Calculated properties

Task: estimate the r2SCAN with semicore states result for an O atom (bonded to 1 In and 2 Ga at 1.84 to 2.10 Å) in amorphous indium gallium oxide with an atomic In:Ga ratio of 1:5 (defect-free quenched configuration #5) (remark: such values missed their lab check; a learned potential made the glass).
Answer: ¹⁷O quadrupolar coupling constant C_Q 5.48 MHz

Task: estimate the r2SCAN result for solute Mo at the coherent Ir(111)/Ru(0001) heterointerface (A = 0.77 nm² per solute, coincidence lattice of 1:1 surface meshes, azimuthal rotation 0°, Ru strained by 0.5% and 0.5%) (remark: this method missed its lab check; an idealized interface, with no sites tried inside the Ru; the conductor would break within itself first).
Answer: Rice-Wang change in work of separation per solute atom, solute on the Ru fracture surface (negative if embrittling) 2.13 eV and change in the Griffith work of interfacial separation due to the solute (solute on the Ru fracture surface) 0.44 J/m2

Task: estimate the LDA + Kubo-Greenwood on PBEsol geometries result for a random distribution of interstitial carbon in titanium trialuminide in I4/mmm (D0_22 phase, defect concentration 6.2 per 100 lattice sites, no lattice vibrations, isotropic average) (remark: not checked against measurements; the extrapolation to zero broadening is over 20% unsure).
Answer: electrical resistivity in the T → 0 limit 60.7 μΩ-cm and ratio of residual resistivity ρ0 to defect content 9.7 μΩ cm per % of sites

Q: What does DD-PBE0 on HSE06 geometries give for calcium replacing gallium next to iron replacing gallium in β-gallium oxide in C2/m (S = 5/2 center of charge -1 and roughly C1 symmetry, on one Ga site coordinated by 6 O at 2.00 Å on average and another by 6 O at 2.00 Å on average)?
A: The summed spin population Σρ(Ca) is 0.00 electrons, the summed spin population Σρ(Fe) is 4.30 electrons, the summed spin population Σρ(Ga) is 0.04 electrons and the summed spin population Σρ(O) is 0.66 electrons.

Task: estimate the HISS result for barium replacing hafnium next to fluorine replacing oxygen in monoclinic hafnium oxide (on O bonded to 3 Hf at 2.08 Å on average, magnetization 1 μB per cell at charge -2 and 0 μB per cell at charge -3) (remark: it has rearranged away from the named sites; one charge is never the lowest (negative U); the host also self-traps holes; such values missed their lab check).
Answer: classical (Franck-Condon) emission energy for radiative hole capture at charge -3 5.36 eV

Q: What does r2SCAN give for an oxygen self-interstitial next to an oxygen self-interstitial in A-lanthanum oxide (charge -2, on the O site with 6 La at 2.73 Å, atom: O with 6 La at 2.50 to 2.62 Å and 8 O at 2.65 to 3.10 Å, part of the defect)?
A: The O Bader charge q (ground state) is -1.34 e.

Q: What does RPBE//r2SCAN+rVV10 give for the reaction SiCl4 → SiCl3* + Cl* (dissociative adsorption) on uncovered Pt(111) surface (A = 1.07 nm² per surface cell) (remark: not checked against measurements; its electronic state is in doubt)?
A: The energy of adsorption before reaction, with negative values for bound states is 1.21 eV, the ΔE_rxn from the separated reactants to the product is 0.32 eV and the reaction energy for the lowest-energy site found, from separated reactants to product is 0.14 eV.

Task: estimate the r2SCAN+rVV10//rev-vdW-DF2 result for the Si₃H₈* → SiH₃SiH₂* + SiH₃* step on Si-terminated NiSi₂(111) already holding 1.7 PF₃* per nm² (in-plane cell area 1.15 nm²) (remark: the same calculation in rev-vdW-DF2 missed its lab check on clean surfaces' barriers; any barrier to entering the layer is left out; only an estimate, as no saddle converged).
Answer: ETS − E(gas-phase reactant) 0.25 eV

Q: What does r2SCAN on r2SCAN+rVV10 geometries give for a surface Zr atom (bonded to 6 O, and to Br of the adsorbate; 0.8 Å below the adsorbate-free surface's top heavy atom) beside reacted Br2 (split into Br (on Zr) and Br (on O and Zr)) on pristine monoclinic ZrO₂(-111) (coverage 0.75 × 10¹⁴ cm⁻²) (remark: other products may be lower)?
A: The ground-state q_Bader(Zr) is 2.64 e and the q_Bader(Zr) with the core hole (hole charge included) is 2.67 e.

Task: estimate the RPBE on r2SCAN geometries result for an indium interstitial in AlTi₂C in P6₃/mmc (remark: not checked against measurements; it pushes an atom of Al off its site).
Answer: heat of solution of In from bulk indium 1.03 eV

Q: What does RPBE on rescaled r2SCAN geometries give for a free-standing [010] NW (diameter 1.36 nm) of titanium monosilicide in Pnma (36-atom Ti₁₈Si₁₈ repeat unit) (remark: this method missed its lab check on elements' work functions)?
A: The Φ is 3.83 eV.

Task: estimate the LDA result for a bilayer of WSiGeN4 (N-Si-N-W-N-Ge-N from the bottom) on WSi2N4 midway between AbBcBbA BcCaCcB and AbBcBbA CaAbAaC stacking (site letters run upward, cations lowercase and anions uppercase, layers constrained to equal in-plane lattice constants) (remark: not checked against measurements).
Answer: energy relative to AbBcBbA BcCaCcB stacking 10.85 meV per unit cell, interlayer spacing d (between the facing atomic planes) 3.104 Å and potential step (top vacuum minus bottom vacuum) -537.6 mV

Task: estimate the RPBE//rev-vdW-DF2 result for cyclo[C(CH₂)CCHCHCH](ads) → cyclo[C(CH₂)CCCHCH](ads) + H(ads) on Al-terminated ZrAl₃(110) (D0_23 structure) (remark: not checked against measurements).
Answer: reaction energy E_rxn, non-interacting separate adsorbates -0.11 eV

Task: estimate the PBEsol ΔSCF on r2SCAN+rVV10 geometries result for a Cl atom (bonded to Ta; Cl-Ta 2.22 Å) of intact adsorbed TaCl5 on pristine β-Si₃N₄(0001) (coverage 0.67 × 10¹⁴ cm⁻²) (remark: not checked against measurements; the surface is metastable, as it has a lower form; partly dissociated, with a bond stretched by over 18%; less sure, as electrons probably drifted into a level that the hole pulls down).
Answer: Cl 2p3/2 CLS relative to gas-phase TaCl₅ (Cl bonded to Ta, averaged over 5 atoms) -0.55 eV

Task: estimate the r2SCAN+rVV10 on rev-vdW-DF2 geometries result for an ordered monolayer of the sulfonic acid C8H18O3S (R-SO3H → RSO3* + H*, R = octyl, H* on a surface anion) on uncoated MgO(100) substrate (remark: this kind of calculation missed its lab check).
Answer: most stable coverage by energy per molecule (among 3.25, 3.79 and 4.55) 3.25 molecules/nm²

Q: What does rev-vdW-DF2 give for the band of the umbrella of CH3 bonded to N (4 modes per cell) at the reacting site after the step O-SiMe3* + SiH(NMe2)3 → O-SiH(NMe2)2* + SiMe3(NMe2) (earlier: SiMe3(NMe2) binds at O-H and loses NMe2 as HNMe2) on low-cristobalite SiO₂(101) (single-silanol coverage: 4.9 nm⁻²) (in-plane cell area of 1.6 nm²) (remark: not checked against measurements; the product may have lower forms)?
A: The IIR per cell (E ⊥ surface) is 1.3 km/mol.